Calculated properties

hexagonal La2O3 (P-3m1), Hf on La's site next to Hf on La's site, in its lowest form at each charge by DD-r2SCAN (remark: not checked against measurements) → relaxation volume in charge state 0 -5.8 Å^3, slope of the defect formation energy versus biaxial strain in the (001) plane (tensile positive) for charge state 0 223 meV/%, strain derivative of the defect formation energy for uniaxial stress along [100] (tensile strain positive), charge state 0, minimum over defect orientations -52 meV/%, dE_f/dε for uniaxial stress ∥ [100] (ε > 0 in tension, q = 0, max. over orientations) 92 meV/%
bare In0.5Ga0.5As(110), F atom (bonded to Ga of the surface) of reacted SF6 (split into F3S (with no bond to the surface), F (on In), F (on As) and F (on Ga)), coverage 0.69 per nm² by r2SCAN+rVV10 (remark: the alloy is an ordered stand-in; other products may be lower) → bond length between adsorbate F and surface Ga 1.87 angstrom, height along the surface normal, measured from the adsorbate-free slab's topmost heavy atom 1.0 angstrom
Al3Pt2 (P-3m1), freestanding 2.99 nm (10-10) film, 25-atomic-layer slab, Al termination on both surfaces, 300 K, current ∥ [0001] by PBEsol + non-self-consistent spin-orbit coupling on rescaled r2SCAN geometries (remark: not checked against measurements) → ballistic conductance per width G/W at -0.2 eV relative to the Fermi level 11.8 G₀/nm, ballistic conductance per width G/W at -0.1 eV relative to the Fermi level 10.7 G₀/nm, ballistic conductance per width G/W at +0.1 eV relative to the Fermi level 8.98 G₀/nm, ballistic conductance per width G/W at +0.2 eV relative to the Fermi level 8.49 G₀/nm
gaseous TaCl2Br, name: bromodichlorotantalum by binary-encounter-Bethe (BEB) theory on G0W0 levels//ωB97X-D3(BJ) (remark: not checked against measurements; a ground state's spin is unsure) → total electron-impact ionization cross section Q_ion(50 eV) 15.8 Å², total electron-impact ionization cross section Q_ion(70 eV) 16.2 Å², total electron-impact ionization cross section Q_ion(100 eV) 15.3 Å², total electron-impact ionization cross section Q_ion(200 eV) 11.6 Å², total electron-impact ionization cross section Q_ion(500 eV) 6.61 Å², total electron-impact ionization cross section Q_ion(1000 eV) 3.95 Å²
N_Si–H complex near the Si(001)/Si2N2O interface, 3.9 Å from interface 1 on the Si side by HSE06 (remark: one site in one model) → net spin polarization N↑ − N↓ in charge state +1 1 Bohr magnetons, highest Hirshfeld atomic spin density, on Si, q = +1 0.54 Bohr magnetons
hydrogen interstitial (H_i) in amorphous In-Sn oxide with In:Sn = 9:1, site-averaged by r2SCAN (remark: a learned potential made the glass; not checked against measurements; some of its traps are shallow in r2SCAN, and may ionise in a larger cell) → reaction energy ΔE for converting the hydride to OH beside two trapped electrons in the -1 charge state -0.18 eV
cubic Sc2O3 (Ia-3), F(O)-Mg(Sc) pair, charge state 0, at the Sc site with 6 O neighbors at 2.12 Å by r2SCAN (remark: such values missed their lab check, which had only other elements) → initial-state Sc 2p core-level binding-energy shift relative to the perfect crystal (single atom 2.6 Å from the defect center, lower value of the 2 inequivalent sites at that distance) 0.11 eV, Sc 2p BE shift vs. defect-free bulk in the initial-state approximation (single atom 2.6 Å from the defect centre, higher-valued of 2 environments at this distance) 0.18 eV, initial-state Sc 2p BE shift vs. pristine bulk (one atom, 3.0 Å from defect center) 0.20 eV, Sc 2p binding-energy shift from the defect-free crystal in the initial-state approximation (average of 2 atoms 4.0 Å from the defect center) -0.13 eV
AlAs (F-43m), under uniaxial compression along [110], all other stress components relaxed by RPBE → compressive true stress σ_true at 12% compressive strain 16.2 GPa
SiH3N(CH3)2* → N(CH3)2* + SiH3* on silicon-terminated C54-TiSi2(111) with 8.8 preadsorbed Si atoms/nm², in-plane cell area 1.36 nm² by optB88-vdW//rev-vdW-DF2 (remark: the same calculation in rev-vdW-DF2 missed its lab check on clean surfaces' barriers; it binds differently on the clean surface; the clean surface's value is doubtful) → difference in gas-referenced transition-state energy between the covered and clean surfaces (covered − clean) 0.36 eV
first transition state in the aqueous cleavage of the Ge-O bond of GeF3-OSi(OH)3 (a cluster model of a silicate of Ge) by acid hydrolysis with H3O⁺, 3 further explicit waters, etchant at 1 mol/L, associative path; at this point: Ge-O forms and H transfer by B3LYP-D4/C-PCM → Ge–O distance to the leaving group 1.721 angstrom, imaginary frequency magnitude 387 cm⁻¹, bond-forming Ge–O distance 2.429 angstrom, forming bond–leaving group bond angle 85 deg
VSi2 (P6_222), isolated [0001] nanowire with a diameter of 0.61 nm, made, 15 atoms per unit cell, composition V5Si10 by r2SCAN (remark: not checked against measurements; partly reconstructed from the ideal cut; magnetic here, unlike the bulk, perhaps spuriously) → energy per atom relative to the bulk crystal at 0 K 0.981 eV atom⁻¹, excess energy per unit nominal surface area at 0 K 1.93 J m-2
interstitial N at the coincidence interface of Al-terminated θ-CuAl2(001) with Ta-terminated WC-type TaN(0001), one solute atom per 1.08 nm², matched at 3:15 surface cells, rotated by 15°, TaN strained by 0.1% and -3.7% by r2SCAN (remark: not checked against measurements; an idealized interface, with no sites tried inside the TaN; the host has moments that may be an artifact; the conductor would break within itself first; the fracture surfaces are metastable) → EFS^seg, bulk CuAl2 interstitial site to CuAl2 fracture surface (negative if bound) -0.44 eV